Pt₂Co₃Ru₃Al₈ (space group #139) by MVS -> density of states within about 0.4 eV of the Fermi energy 0.299 states/eV per atom